Simulation summary

formula, space group, theory, max. atomic moment [μB], μ_0M [T], magnetic energy difference ΔE = E_other − E_FM (lowest-energy other order) [meV per magnetic atom]
KOs₂O₆, C2/m, PBE, 0.16, 0.00, -1